Simulation summary

With PBEsol on r2SCAN geometries, we obtain for vacancy-mediated Be diffusion in tungsten carbide (P6̄m2, hexagonal) (substitutional on the W site, paired with V_W) (remark: not checked against measurements; activation energies built on it missed their lab check) a migration energy in the (001) plane of 3.60 eV, an upper bound on the migration barrier for three-dimensional diffusion of 4.30 eV and a highest transition-state energy among the impurity hops, referenced to the ground-state impurity–vacancy complex of 0.81 eV.